Computed values

Ba5CaMg4 in P4/mmm, Al at the Mg position (site 2 of 2), 1 in 16 | PET-MAD-S 1.6 (machine-learned potential) | substitution energy -0.17 eV
chalcopyrite ZnSiAs2 in I-42d, Ir at the Si position, 1 in 8 | DFT (r2SCAN) | cell parameter a 5.618 Å | length of lattice vector c 10.90 Å | ⟨d⟩ from the doped site to its 4 NNs 2.369 Å | volume change per atom 0.183 %
Ca4O3F2 in C2/m, (110) surface, 12.6 Å film | hybrid DFT (HSE06) | nearest-neighbor distance averaged over all atoms 2.209 Å | separation of the film's two opposite outermost atomic planes 12.26 Å | min. internuclear distance 2.019 Å
In4Ga2AlP7 in R3m, Hg at the In position (site 3 of 4), 1 in 12 | DFT-PBEsol (remark: doubtful: it relaxed to a cell whose proportions differ from the given one's by over 8%) | substitution energy 1.27 eV
Ti2PdAl8 in P4/mmm, neutral Al monovacancy (site 1 of 3), 44-atom cell | TM | electronic density of states near the Fermi level (within about 0.4 eV) 0.469 states/eV per atom
PbCdSn2Te4 in Pmmm | MS-PBEl | formation energy -0.29 eV/atom
TaIrSi in Pnma, Al substituting for Si, 1 in 8 | r2SCAN+SOC (remark: doubtful: it includes the strain energy of another functional's geometry) | substitution energy 0.69 eV
CaMg2Al2N4 in Cm | PET-OMAD-S (machine-learned potential) | atomic volume 12.0 Å3/atom
SbInO3 in R3c | DFT (LDA) (remark: doubtful: it includes the strain energy of another functional's geometry) | formation energy -1.65 eV/atom
AgCu5(110) in Amm2, 6.7 Å film | BEEF-vdW | calculated band gap 0.00 eV
Ba4Te2PS7 in P1, far pair | BEEF-vdW (remark: doubtful: it includes the strain energy of another functional's geometry) | pair binding energy (negative = bound) -2.377 eV
Cd4HgS4Te(010) in Cm, 8.4 Å film | HISS | calculated band gap 2.63 eV
NaO(100) in Immm, 12.5 Å film | r2SCAN+D4 | IP 3.22 eV
NiWP2 in P63/mmc, (10-10) surface, 8.6 Å film | DFT-PBEsol | E_surf 2.00 J/m^2
Ba2SeH2(10-11) in P-3m1, 13.9 Å film | HISS | IP 3.63 eV
Cu2HfAs2 in P-3m1, Si substituting for As, 1 in 18 | r2SCAN+SOC (remark: doubtful: it includes the strain energy of another functional's geometry) | substitution energy 0.46 eV